Simulation summary

Q: What does HSE06 give for AuCs₅O₂Se [#123] (in the unit cell of Cs₅AuO₂Te)?
A: The theoretical lowest direct band-gap energy E_dir is 2.263 eV.